First-principles data

Calculations on the reaction C2H4(g) → C2H4* (addition to dangling bonds; one C atom bonds to each site) at the two atoms of one dimer (bare Si and bare Si) on clean Si(001)-(2×1) surface (2.36 nm² slab cell) with transition-state theory on HSE06-D3(BJ)//r²SCAN+rVV10 (remark: r2SCAN+rVV10 missed its lab check on barriers) yield a log10 of the rate in s⁻¹ per unoccupied site for gas-phase reactant at 1 Torr crossing the barrier at 1000 °C of 4.6, a log10 k (s⁻¹) for barrier crossing from the adsorbed state, 400 °C of 11.5, a log10 k (s⁻¹) for barrier crossing from the adsorbed state, 600 °C of 11.7, a log10 k (s⁻¹) for barrier crossing from the adsorbed state, 800 °C of 11.8 and a log10 k (s⁻¹) for barrier crossing from the adsorbed state, 1000 °C of 11.9. With transition-state theory on HSE06-D3(BJ)//r²SCAN+rVV10, we obtain for the reaction O-AlMe2* + H → O-AlMe* + CH4 (ligand's removal by a hydrogen atom; following O-H* + AlMe3 → O-AlMe2* + CH4; the grafted Al is bonded to one O and one OH of the surface) on α-cristobalite SiO2(101) with 4.9 single silanols per nm² (1.63 nm² cell) (remark: not checked against measurements) a log10 of the rate in s⁻¹ per unoccupied site for gas-phase reactant at 1 Torr crossing the barrier at 100 °C of -6.6, a log10 of the rate in s⁻¹ per unoccupied site for gas-phase reactant at 1 Torr crossing the barrier at 200 °C of -4.3, a log10 of the rate in s⁻¹ per unoccupied site for gas-phase reactant at 1 Torr crossing the barrier at 300 °C of -2.8 and a log10 of the rate in s⁻¹ per unoccupied site for gas-phase reactant at 1 Torr crossing the barrier at 400 °C of -1.7.